First-principles data

| Compound | Space group | Functional | Local spin moment on Y [Bohr magnetons] | Local spin moment on Fe [Bohr magnetons] | measured |
|---|---|---|---|---|---|
| C15 YFe2 | Fd-3m | LAK | 0.71 | 2.93 | ordered moment = 1.77 μB (MgCu2 type, for Fe) |